Simulation summary

r²SCAN+rVV10 gives trigonal Ag1 Se6 V3 in P-31m, #162 a formation energy of -0.75 eV per atom.
r2SCAN gives hexagonal Al1 Os3 Zr2 in P6_3/mmc, #194 a formation energy of -0.51 eV per atom.
r2SCAN predicts that FeNiGe in F-43m has a formation energy of -0.09 eV per atom.
r2SCAN gives cubic Li1 Na1 Pt1 Zn1 in F-43m, #216 a formation energy of -0.36 eV per atom.
PBEsol predicts that cubic Ir2 Mn1 Zr1 in Fm-3m, #225 has a formation energy of -0.43 eV per atom.
r2SCAN gives orthorhombic Re1 Si1 Ta1 in Ima2, #46 a formation energy of -0.55 eV per atom.
PBE gives monoclinic As1 K7 Te2 in C2/m, #12 a formation energy of -0.72 eV per atom.
HSE06 predicts that CaCO3 in R3m has a formation energy of -2.28 eV per atom. In experiments on CaCO3 (limestone (calcite), R-3c), the formation enthalpy is -2.5017 eV/atom (298.15 K).